- a-InGaZnO (In:Ga:Zn = 1:1:4), H on metal at an O vacancy holding one H (charge +1): DFT (r2SCAN) (remark: such values missed their lab check, which had only other elements; a learned potential made the glass; some sites include a lasting rearrangement of the glass) size of the quadrupole coupling C_Q of ²H (mean over 18 sites) 0.052 MHz, size of the quadrupole coupling C_Q of ²H (lowest of 18 sites) 0.035 MHz, size of the quadrupole coupling C_Q of ²H (highest of 18 sites) 0.096 MHz, scatter (1σ) of the size of the quadrupole coupling C_Q of ²H (over 18 sites) 0.016 MHz, size of the quadrupole coupling C_Q of ²H (mean over the 6 sites where it's bonded to 1 Ga and 1 Zn) 0.063 MHz, size of the quadrupole coupling C_Q of ²H (mean over the 3 sites where it's bonded to 2 Zn) 0.047 MHz
- InGaZnO4 (amorphous, low density, 5.24 g/cm³), H on metal at an O vacancy holding one H (charge -1; with two electrons trapped on metals): HSE06 on r2SCAN geometries (remark: such values missed their lab check, which had only other elements; a learned potential made the glass; some sites may ionize in a larger cell; some sites include a lasting rearrangement of the glass; most sites are probably less stable than at charge +1) size of the quadrupole coupling C_Q of ²H (mean over the 7 sites where it's bonded to 1 In and 1 Zn) 0.062 MHz, size of the quadrupole coupling C_Q of ²H (mean over the 3 sites where it's bonded to 2 Zn) 0.070 MHz
- amorphous In-Ga mixed oxide with a molar In-to-Ga ratio of 1:2, H on metal at an O vacancy holding one H (charge +1): HSE06 on r2SCAN geometries (remark: such values missed their lab check, which had only other elements; a learned potential made the glass; some sites aren't minima in HSE06; some sites include a lasting rearrangement of the glass) size of the quadrupole coupling C_Q of ²H (mean over the 3 sites where it's bonded to 2 In and 1 Ga) 0.062 MHz, size of the quadrupole coupling C_Q of ²H (mean over the 7 sites where it's bonded to 1 In and 1 Ga) 0.071 MHz
- amorphous In-Ga oxide (In:Ga = 2:1), H on metal at an O vacancy holding one H (charge +1): LAK on r2SCAN geometries (remark: such values missed their lab check, which had only other elements; a learned potential made the glass; some sites aren't minima in HSE06; some sites include a lasting rearrangement of the glass) size of the quadrupole coupling C_Q of ²H (mean over the 5 sites where it's bonded to 3 In) 0.038 MHz, size of the quadrupole coupling C_Q of ²H (mean over the 8 sites where it's bonded to 1 In and 1 Ga) 0.064 MHz
- In2O3 in the amorphous phase, H on metal at an O vacancy holding one H (charge +1): HSE06 on r2SCAN geometries (remark: such values missed their lab check, which had only other elements; a learned potential made the glass; some sites include a lasting rearrangement of the glass) size of the quadrupole coupling C_Q of ²H (mean over 21 sites) 0.048 MHz, size of the quadrupole coupling C_Q of ²H (lowest of 21 sites) 0.025 MHz, size of the quadrupole coupling C_Q of ²H (highest of 21 sites) 0.067 MHz, scatter (1σ) of the size of the quadrupole coupling C_Q of ²H (over 21 sites) 0.012 MHz, size of the quadrupole coupling C_Q of ²H (mean over the 15 sites where it's bonded to 2 In) 0.049 MHz, size of the quadrupole coupling C_Q of ²H (mean over the 5 sites where it's bonded to 3 In) 0.044 MHz
- amorphous Ga-Zn mixed oxide with a molar Ga-to-Zn ratio of 1:1, hydroxyl's H at interstitial H (charge -1; with two electrons trapped on metals): DFT (r2SCAN) (remark: such values missed their lab check, which had only other elements; a learned potential made the glass; some sites may ionize in a larger cell; most sites include a lasting rearrangement of the glass) size of the quadrupole coupling C_Q of ²H (mean over the 6 sites where its O is bonded to 2 Zn) 0.264 MHz, size of the quadrupole coupling C_Q of ²H (mean over the 6 sites where its O is bonded to 3 Zn) 0.206 MHz
- amorphous Ga-Zn mixed oxide with a molar Ga-to-Zn ratio of 1:2, H on metal at an O vacancy holding one H (charge +1): DFT (r2SCAN) (remark: such values missed their lab check, which had only other elements; a learned potential made the glass; some sites include a lasting rearrangement of the glass) size of the quadrupole coupling C_Q of ²H (mean over 21 sites) 0.065 MHz, size of the quadrupole coupling C_Q of ²H (lowest of 21 sites) 0.037 MHz, size of the quadrupole coupling C_Q of ²H (highest of 21 sites) 0.089 MHz, scatter (1σ) of the size of the quadrupole coupling C_Q of ²H (over 21 sites) 0.013 MHz, size of the quadrupole coupling C_Q of ²H (mean over the 13 sites where it's bonded to 1 Ga and 1 Zn) 0.067 MHz, size of the quadrupole coupling C_Q of ²H (mean over the 5 sites where it's bonded to 2 Zn) 0.055 MHz
- a-InGaZnO (In:Ga:Zn = 2:1:2), H on metal at an O vacancy holding one H (charge +1): HSE06 on r2SCAN geometries (remark: such values missed their lab check, which had only other elements; a learned potential made the glass; some sites include a lasting rearrangement of the glass) size of the quadrupole coupling C_Q of ²H (mean over the 3 sites where it's bonded to 2 Zn) 0.055 MHz
- amorphous In-Zn oxide (In:Zn = 1:1), hydroxyl's H at interstitial H (charge +1): DFT (r2SCAN) (remark: such values missed their lab check, which had only other elements; a learned potential made the glass; some sites aren't minima in HSE06; some sites include a lasting rearrangement of the glass) size of the quadrupole coupling C_Q of ²H (mean over the 6 sites where its O is bonded to 1 In and 2 Zn) 0.234 MHz, size of the quadrupole coupling C_Q of ²H (mean over the 4 sites where its O is bonded to 3 Zn) 0.202 MHz
- a-InGaZnO (In:Ga:Zn = 1:3:6), H on metal at interstitial H (charge -1): DFT (r2SCAN) (remark: such values missed their lab check, which had only other elements; a learned potential made the glass; some sites include a lasting rearrangement of the glass; most sites probably have a lower form) size of the quadrupole coupling C_Q of ²H (mean over the 14 sites where it's bonded to 2 Zn) 0.055 MHz